Calculated properties

## gas-phase dissociative ionization e⁻ + As(SMe)3 → As(SMe)2 + SMe⁺ (rearranged) + 2 e⁻
CCSD(T)//ωB97X-D3(BJ) results
remark: not checked against measurements
0 K thermochemical threshold energy: 10.34 eV

## aqueous species Sc(C2H7O7P2)(H2O)6²⁺, square antiprismatic, singlet, ligand bound by 2 phosphoryl O, protonated at alcohol O and phosphoryl O ×3; ligand, in any protonation state: 1-hydroxyethane-1,1-diphosphonate
B3LYP-D4/C-PCM with no outer waters results
O-H bond distance (most positive H): 0.975 Å
ZPE: 708.4 kJ/mol
coordination number of the Sc center: 8

## interstitial O near the interface of SiO2 on the polar faces of Al0.25Ga0.75N, 0.5 Å into the amorphous SiO2 from interface 2, the N face, (000-1), of Al0.25Ga0.75N against SiO2, bonded to 2 Si at charge 0, bonded to 1 Ga + 1 Si at charge -2
hybrid DFT (HSE06) results
remark: one site in one model; the defect moves or rebonds away from this site; not converged with the cell's size; an unsure charge correction; its depth differs with its charge; this method missed its lab check; includes rebonding
mass-weighted atomic displacement on charge capture or emission, ΔQ (0/-2): 20.1 amu^½ Å

## Si(100)-(2×1):H with one H bonded to each Si of every dimer, band of the wag of CH2 bonded to C and N (mixed with the umbrella of CH3 bonded to C; 3 modes per cell) at the reacting site after the step Si-H* + Hf(NEtMe)4 → Si-Hf(NEtMe)3* + HNEtMe, 1.2 nm² cell
rev-vdW-DF2 results
remark: not checked against measurements; the product may have lower forms
IR band intensity per simulation cell (electric field along the surface normal): 4.2 km/mol

## bare SnO2(110) in the rutile structure, ordered monolayer of the phosphonic acid C12H27O3P (R-PO(OH)2 → RPO3H* + H*, R = dodecyl, H* on a surface anion), 4.66 molecules per nm², 2 per cell
optB88-vdW on rev-vdW-DF2 geometries results
remark: not checked against measurements; sensitive to the slab's thickness; not every molecule is bonded to the surface
ΔE_rxn per molecule (vs uncoated surface + gas, negative if favourable): -4.00 eV

## amorphous In-Ga-Zn oxide (In:Ga:Zn = 3:1:2), In atom (bonded to 6 O; 2.64 Å from the defect) at interstitial H (charge +1; as a hydroxyl; nearest metals In at 2.5 Å, Ga at 2.5 Å, In at 2.6 Å, In at 2.7 Å and Zn at 2.8 Å)
LAK on r²SCAN geometries results
remark: such values missed their lab check, which had only other elements; a learned potential made the glass
C_Q(¹¹⁵In): -297 MHz

## gaseous In(allyl)3, name: tris(allyl)indium
G0W0@ωB97X-D3(BJ)//ωB97X-D3(BJ) results
negative of the energy of occupied level 1 relative to vacuum, counted from the highest, degenerate levels grouped: 8.0 eV

## Ti(C6H6)2 adsorbed on the C6H6-precovered, Si-terminated C54-TiSi2(111) surface (1.7 C6H6/nm²), 1.82 nm² cell
optB88-vdW//rev-vdW-DF2 results
remark: the same calculation in rev-vdW-DF2 missed its lab check on clean surfaces; it binds differently on the clean surface
change in adsorption energy relative to the clean surface (positive = weaker binding): -0.32 eV

## La2Hf2O7 (amorphous), reaction La-O + H2O → La-OH + H-O of one molecule with one La-O bond, at one 2.5 Å bond picked for a low product, with the attacked La bonded to 7 O, and the leaving O to 2 Hf and 1 La at angles of 105° and 108° to the bond
r²SCAN+rVV10 results
remark: a learned potential made the glass; other bonds change too; the energy may include a settling of the glass
zero-point contribution to the precursor-state energy (referenced to the gas-phase molecule and pristine glass): 0.13 eV

## CH3NH–H bond-breaking step CH3NH2* → CH3NH* + H* on Al-terminated D023-ZrAl3(110)
RPBE//rev-vdW-DF2 results
remark: a stray imaginary mode, so a lower structure may lie near
reaction barrier measured from the adsorbed reactant: 1.15 eV
saddle-point energy with respect to the gaseous reactant: 0.47 eV

## second intermediate in the aqueous cleavage of the Si-N bond of Si(CH3)(NH2)2-NHSiH3 (a cluster model of SiCN) by F⁻ with NH4⁺, 3 further explicit waters, etchant at 1 mol/L, its parts already together, associative path; at this point: adduct
ωB97M-V/SMD//B3LYP-D4 results
Si(central)–N(leaving) Wiberg index: 0.75
IAO-derived charge of the silicon center: 1.68 e
q_IAO(leaving N): -1.17 e
new-bond Si–F Wiberg index: 0.32

## amorphous mixed oxide of indium, gallium and zinc in the atomic proportions 1:4:1, O atom (bonded to 2 In, 1 Ga and 1 Zn; 3.23 Å from the defect) at interstitial H (charge -1; as a hydroxyl; nearest metals Ga at 2.2 Å, Ga at 2.7 Å, Ga at 2.7 Å, Ga at 2.8 Å and In at 3.0 Å)
DFT (r2SCAN) results
remark: such values missed their lab check; a learned potential made the glass; metals trap two of the electrons, and in HSE06 such forms are almost never as stable as charge +1; includes a lasting rearrangement of the glass
NQCC C_Q for ¹⁷O: -2.95 MHz
electric field gradient asymmetry parameter: 0.43

## SiCl4 adsorbed on Si-terminated Mo3Si(110) precovered with 7.4 Cl per nm², 1.35 nm² cell
optB88-vdW//rev-vdW-DF2 results
remark: the same calculation in rev-vdW-DF2 missed its lab check on clean surfaces
binding energy to the surface (negative if bound): -0.47 eV
change in adsorption energy relative to the clean surface (positive = weaker binding): 0.07 eV

## elementary step AlH(CH3)2Cl(ads) + Cu(ads) → Al(CH3)2Cl(ads) + CuH(ads) on θ-CuAl2(101) (Al/Cu termination)
rev-vdW-DF2 results
remark: this method missed its lab check; a bond is so stretched that an adsorbate may be little more than its pieces; the saddle has no imaginary mode on a rigid slab
ETS − EIS, with the reactants adsorbed separately as the initial state: 0.33 eV

## bare (110) face of In0.5Ga0.5As, surface Ga atom (bonded to 3 As, and to O of the adsorbate; 0.6 Å below the adsorbate-free surface's top heavy atom) beside intact adsorbed iPrOH, coverage 0.69 per nm²
r²SCAN ΔSCF on r²SCAN+rVV10 geometries results
remark: its lab check passed, but had no case like this; the alloy is an ordered stand-in
gallium 2p3/2 core-electron binding energy shift (ΔCEBE) from the same level in the substrate: 0.11 eV
initial-state contribution to the Ga 2p3/2 core-level shift relative to the substrate peak: -0.22 eV
relaxation contribution to the Ga 2p3/2 chemical shift with respect to the substrate peak: 0.33 eV

## amorphous In-Ga oxide (In:Ga = 1:5), In atom (bonded to 6 O; 3.85 Å from the defect) at an O vacancy (charge +2; the missing O was bonded to 3 Ga; nearest metals Ga at 2.1 Å, Ga at 2.3 Å, Ga at 2.7 Å, Ga at 2.7 Å and Ga at 3.8 Å)
LAK on r²SCAN geometries results
remark: such values missed their lab check, which had only other elements; a learned potential made the glass
C_Q(¹¹⁵In): -227 MHz

## the reaction CH2C(CH2)N* → CH2CN* + CH2* on Hf/N-terminated HfN(100)
rev-vdW-DF2 results
remark: not checked against measurements
reaction energy with each species adsorbed separately: 0.64 eV

## NH adsorbed on NH-covered Mo(321) (initial coverage 14.4 per nm²), 1.11 nm² cell
r²SCAN+rVV10//rev-vdW-DF2 results
remark: the same calculation in rev-vdW-DF2 missed its lab check on clean surfaces; the search may have missed a lower arrangement of the layer
ΔEf [NH3(g)/H2(g) reference]: -0.44 eV
change in adsorption energy relative to the clean surface (positive = weaker binding): 1.00 eV

## antiferroelectric PbZrO3, K_Pb, on the 4h site with 8 O neighbours at a mean 2.73 Å
DD-RSH-CAM results
nearest-neighbour K–O distance, charge state +1: 2.77 Å
Δr(K) from the lattice site, q = +1: 0.33 Å
nearest-neighbour K–O distance, charge state -1: 2.69 Å
Δr(K) from the lattice site, q = -1: 0.32 Å

## 4H-SiC (P63mc) with V on 2.78% of the Si sites (1.3×10²¹ cm⁻³), periodic array of neutral dopants, site beside 4 C (quasi-cubic), at the undoped r2SCAN lattice, site symmetry m, no spin-orbit coupling
TASK on r²SCAN geometries results
remark: not checked against measurements; another form is close in energy, and other methods may prefer it
calculated average minority-spin in-gap impurity band energy relative to the VBM: 2.89 eV
calculated lowest energy of the in-gap impurity band in the minority-spin channel with respect to the valence band edge: 2.78 eV
calculated minority-spin in-gap impurity band maximum above the valence band edge: 2.97 eV
electron filling of the in-gap impurity band (minority spin): 0.0 %
fraction of the minority-spin in-gap impurity band localized on V: 83 %
combined contribution of the sites adjacent to the V dopant to the spin-minority defect band in the gap: 2 %

## amorphous oxide of In and Zn in the atomic ratio 1:2, Zn atom (bonded to 3 O and 1 H; to 5 O without the defect; 1.73 Å from the defect) at an O vacancy holding one H (charge -1; as H on metal; the missing O was bonded to 4 Zn; nearest metals Zn at 1.7 Å, Zn at 1.7 Å, Zn at 1.9 Å, Zn at 2.3 Å and Zn at 3.2 Å)
DFT (r2SCAN) results
remark: such values missed their lab check; a learned potential made the glass; it may ionize in a larger cell; metals trap two of the electrons, and in HSE06 such forms are almost never as stable as charge +1; the sign means little, as η is near 1
C_Q (e²qQ/h) of ⁶⁷Zn: -16.2 MHz
electric field gradient asymmetry parameter: 0.94

## the aqueous oxidation of the Si-Si bond of SiH2-SiH2 in the ring SiH2(SiH2)4 (a cluster model of amorphous silicon) by H2O2, 3 further explicit waters, etchant at 1 mol/L, multistep oxidation
ωB97M-V/C-PCM//B3LYP-D4 results
remark: this method missed its lab check
reactant-complex free energy at 25 °C, referenced to the free reactants: 29.1 kJ/mol
Gibbs free energy change for forming the intermediate adduct from the separated reactants at 25 °C: 111.5 kJ/mol
Gibbs energy at 25 °C of the second activated complex (formation of Si–O, scission of Si–Si and O–O, transfer of hydrogen) taking the separated reactants as zero: 139.7 kJ/mol
ΔGPC relative to isolated reactants (T = 25 °C): -461.6 kJ/mol

## formerly bare NbN(100) after exchanging 2.6 N per nm² for F at 3 F per N, removal of one surface atom as NbF5(g), 0.78 nm² cell
rev-vdW-DF2//r²SCAN+rVV10 results
remark: not checked against measurements; an upper bound
E_rem, lowest value among the sites found, any ligands sourced from the surface: 4.27 eV

## O in-diffusion at the Si-terminated (011) surface of MnP-type RhSi, axes b < a < c, the most weakly bound atom of an adsorbed layer of 5.1 O atoms/nm² (4 per cell), with the others left on the surface, from its most stable site on the surface to that up to 2.15 Å deep
r²SCAN+rVV10 on rescaled rev-vdW-DF2 geometries results
remark: not checked against measurements; metastable, as a structure with a displaced host atom lies lower; the saddle leads to a state with a displaced host atom
ZPE-uncorrected overall barrier: 2.01 eV

## HfO2 (amorphous, surface OH: 6.7 nm⁻²), band of the O-H stretch of weakly hydrogen-bonded OH bonded to two Hf (one mode per cell) at the reacting site after the step O-H* + SiMe3(NMe2) → O-SiMe3* + HNMe2, 1.2 nm² cell
r²SCAN+rVV10 results
remark: not checked against measurements; one small patch, and a learned potential made the glass; the product may have lower forms
IR band intensity per simulation cell (electric field along the surface normal): 120 km/mol

## amorphous mixed oxide of indium, gallium and zinc in the atomic proportions 2:3:1, O atom (bonded to 2 In and 1 Ga; 2.82 Å from the defect) at interstitial H (charge -1; as a hydroxyl; nearest metals Ga at 2.3 Å, In at 2.8 Å, In at 2.8 Å, In at 2.9 Å and Ga at 2.9 Å)
HSE06 on r²SCAN geometries results
remark: such values missed their lab check; a learned potential made the glass; metals trap two of the electrons, and in HSE06 such forms are almost never as stable as charge +1; includes a lasting rearrangement of the glass
NQCC C_Q for ¹⁷O: 4.36 MHz

## TiSi (space group Pnma), Os on Si's site
optB86b-vdW on r²SCAN geometries results
remark: not checked against measurements
solution energy of Os relative to bulk Os and bulk Si: 1.76 eV

## bilayer of GaSe-type GaInS2 (S-Ga-In-S from the bottom) on GaSe-type GaInS2 (S-In-Ga-S from the bottom) midway between AbbA BaaB and AbbA CbbC stacking, sites lettered from the bottom, anions in capitals
r²SCAN+rVV10 results
remark: not checked against measurements
total energy relative to AbbA BaaB stacking: 17.16 meV per unit cell
interlayer gap Δz between the interfacial atomic planes: 3.260 Å

## isolated slab with 6 metal-atom layers built from bulk non-polar Pbcn ZrO2 in the (010) orientation, indexed on a 5.0 × 5.6 × 5.2 Å cell, bare
HSE06 on r²SCAN+rVV10 geometries results
remark: this method missed its lab check; the Pbcn crystal isn't quite a minimum; it may have no barrier to the lower form; only metastable; the k-mesh can miss a band edge
ionisation energy I from bulk Ev (mean of top and bottom faces): 5.81 eV

## freestanding 1T-ZrS2 monolayer with one Sb adatom
hybrid DFT (HSE06) results
remark: such values missed their lab check
charge-state transition level (+1/+2) referenced to the VBM: 0.96 eV
charge-state transition level (+1/+2) under the CBM: 1.09 eV
(+2/+1) transition level referenced to vacuum: -6.15 eV
charge-state transition level (0/+1) referenced to the VBM: 1.59 eV
charge-state transition level (0/+1) under the CBM: 0.47 eV
(+1/0) transition level referenced to vacuum: -5.52 eV

## the reaction Ru(EtCp)(dmpd)* → Ru(dmpd)* + (EtCp)* on Ru(10-15) precovered with 5.9 O per nm², 1.69 nm² cell, dmpd: 2,4-dimethylpentadienyl
r²SCAN+rVV10//rev-vdW-DF2 results
remark: the same calculation in rev-vdW-DF2 missed its lab check on clean surfaces' barriers; the barrier may be far too high, as the path may not begin at the reactant's lowest pose; the layer rearranges into a higher form than its reference, and a lower one may exist; the search may have missed a lower arrangement of the layer
saddle-point energy with respect to the gaseous reactant: -0.85 eV

## layered hexagonal (held flat) ZnO with Li on 4.17% of the cation sites and Al on 4.17% of the cation sites, stress-free, one quasi-random Zn44Li2Al2O48 cell
HSE06 on r²SCAN+rVV10 geometries results
remark: this method missed its lab check
calculated bandgap energy (counting any defect levels): 2.69 eV